First-principles data

Q: What does hybrid DFT (HSE06) give for Ti on Hf's site in HfO2 [Pca21] (charge +2, spin 1, about C1 symmetry, nucleus: O with 1 Ti at 1.91 Å and 2 Hf at 2.23 to 2.54 Å, 2.78 Å from the atom with the most spin) (remark: a lower, rearranged state exists; the electron may be partly the host's own)?
A: The Fermi contact hyperfine coupling a_iso of ¹⁷O is -25.7 MHz, the ¹⁷O dipolar hyperfine coupling T (A∥ = a_iso + 2T) is -38.0 MHz, the eQV_zz/h at the ¹⁷O nucleus is -7.17 MHz, the EFG asymmetry parameter η is 0.47, the local spin population from Voronoi analysis is 0.481 electrons and the l = 0 projected spin population in the atom's PAW sphere is 0.010 electrons.

Q: What does HSE06 on r2SCAN+rVV10 geometries give for vacancy-compensated La-doped HfO2 in the antipolar Pbca structure, 12.5% La on cation sites, 3.12% V_O on O sites (clamped to the polar phase's (111) plane at +2% biaxial strain, in its own lowest orientation, one quasi-random Hf28La4O62 cell) (remark: not checked against measurements)?
A: The excess energy over the monoclinic thin film is -18.4 meV per formula unit.

Q: What does PBEsol on HSE06 geometries give for F on O's site next to P on Si's site in ZrSiO4 [I41/amd] (charge -1, spin 1/2, about C1 symmetry, nucleus: O with 1 Si at 1.62 Å and 2 Zr at 2.21 to 2.24 Å, 5.65 Å from the atom with the most spin) (remark: this charge is never the stable one)?
A: The Fermi contact hyperfine coupling a_iso of ¹⁷O is -6.92 MHz, the ¹⁷O dipolar hyperfine coupling T (A∥ = a_iso + 2T) is -0.62 MHz and the local spin population from Voronoi analysis is 0.010 electrons.

Q: What does PBE0-D3(BJ)//ωB97X-D3(BJ) give for the gas-phase oxygen transfer Rh(hfac)(CO)2 + N2O → RhO(hfac)(CO)2 + N2 (hfac: hexafluoroacetylacetonate) (remark: the same calculation in ωB97M-V missed its lab check on activation energies; a far lower saddle may exist)?
A: The enthalpy barrier at 298 K with respect to the free reactants on the triplet potential energy surface is 230.7 kJ mol⁻¹.

Q: What does HSE06 on r2SCAN geometries give for an O atom (bonded to 3 In and 1 Zn; to 4 In without the defect; 3.26 Å from the defect) at interstitial H (charge -1; as H on metal; nearest metals Zn at 1.6 Å, Zn at 1.9 Å, In at 2.2 Å, Zn at 3.0 Å and In at 3.4 Å) in amorphous indium zinc oxide with an atomic In:Zn ratio of 1:2 (remark: such values missed their lab check; a learned potential made the glass; usually not the lowest form at this charge)?
A: The C_Q(¹⁷O) is 2.40 MHz.

Q: What does PBEsol on HSE06 geometries give for substitutional Ca on the Ga site adjacent to substitutional Be on the Ga site in hexagonal gallium nitride (charge -1, spin 1/2, about C1 symmetry, nucleus: Ga with 4 N at 1.91 to 1.98 Å, 1.98 Å from the atom with the most spin)?
A: The ⁶⁹Ga nuclear quadrupole coupling eQV_zz/h is 11.4 MHz and the local spin population from Voronoi analysis is -0.001 electrons.

Q: What does DFT (r2SCAN) give for H at an O vacancy near the interface of SiO2 with Si-strained Si0.75Ge0.25(001) (0.3 Å into the Si0.75Ge0.25 from interface 1) (remark: one site in one model; not checked against measurements)?
A: The Eb (>0 bound) vs. interstitial H at 8.3 Å in Si0.75Ge0.25, EF = E_VBM(Si0.75Ge0.25) is 1.09 eV, the H binding energy, interstitial reference 8.3 Å into the Si0.75Ge0.25 (positive = bound), EF at the Si0.75Ge0.25 midgap is 1.01 eV and the binding energy of H (positive for bound) referenced to the H interstitial 8.3 Å deep in Si0.75Ge0.25, EF at the conduction-band minimum of Si0.75Ge0.25 is 0.83 eV.

Q: What does hybrid DFT (HSE06) give for Al on Ge's site next to Si on Ge's site in alpha-quartz GeO2 [P3121] (charge 0, spin 1/2, about C1 symmetry, nucleus: Al with 4 O at 1.70 to 1.87 Å, part of the defect, 1.87 Å from the atom with the most spin) (remark: HSE06, which gave the structure, may spread the hole too far)?
A: The ²⁷Al CQ is 15.7 MHz, the EFG asymmetry parameter η is 0.41, the local spin population from Voronoi analysis is -0.012 electrons, the l = 0 projected spin population in the atom's PAW sphere is -0.003 electrons, the site-projected net spin of p character (PAW sphere) is -0.006 electrons and the d-projected spin magnetization within the atom's PAW sphere is -0.003 electrons.